- α-GeTe in R3m, carriers: holes: PBEsol, with HSE06's band energies absolute value of the Seebeck coefficient S at p = 10¹⁸ cm⁻³ (p-type, same model) 440 μV K⁻¹, HSE06 valence-band density-of-states mass 0.88 m_e
- CdZnSi₂As₂P₂ in P1, carriers: holes: PBEsol, with HSE06's band energies (remark: not converged) absolute value of the Seebeck coefficient S at p = 10¹⁸ cm⁻³ (p-type, same model) 380 μV K⁻¹